Computed values

We ran HSE06 (partly with r²SCAN force constants) + T-matrix on lead at the silicon position in 4H-silicon carbide (4H polytype, Si(h) site, q = 0) (remark: not checked against measurements; from a small supercell, whose images affect the defect strongly) and found that its lowest resonant phonon-scattering frequency, sharp or broad, from the scattering phase shifts is 3.4 THz.
We ran r²SCAN + T-matrix on beryllium at the zinc position in indium gallium zinc oxide (R3m) (ordered structure, neutral charge state) (remark: not checked against measurements; the real, disordered material conducts heat much less well) and found that its lowest resonant phonon-scattering frequency, sharp or broad, from the scattering phase shifts is 3.0 THz.
We ran HSE06 (partly with r²SCAN force constants) + T-matrix on chlorine at the nitrogen position in aluminum nitride (defect charge of +2) (remark: not checked against measurements; the defect's scattering is probably a little low; a charged defect's resonance can depend on the cell's size) and found that its lowest resonant phonon-scattering frequency, sharp or broad, from the scattering phase shifts is 5.0 THz.
When Mo on Sn's site in rutile SnO2 (P42/mnm) (charge +2) is calculated with HSE06 (partly with r²SCAN force constants) + T-matrix (remark: not checked against measurements; the defect's scattering is probably a little low; a charged defect's resonance can depend on the cell's size; the change in the bonds probably reaches beyond the atoms calculated), the lowest resonant phonon-scattering frequency, sharp or broad, from the scattering phase shifts is 1.7 THz.
We ran HSE06 (partly with r²SCAN force constants) + T-matrix on a magnesium interstitial in gallium(III) arsenide (defect charge of +2) (remark: not checked against measurements; the defect's scattering is probably a little low; a charged defect's resonance can depend on the cell's size) and found that its lowest resonant phonon-scattering frequency, sharp or broad, from the scattering phase shifts is 3.5 THz.
We ran HSE06 (partly with r²SCAN force constants) + T-matrix on potassium at a substitutional site in silicon (charge state 0, 1 unpaired spin, K displaced from the lattice site) (remark: not checked against measurements; leaves out scattering by the defect's spin or reorientation; from a small supercell, whose images affect the defect strongly; rough, as an atom is too loosely held to be harmonic) and found that its lowest resonant phonon-scattering frequency, sharp or broad, from the scattering phase shifts is 1.3 THz.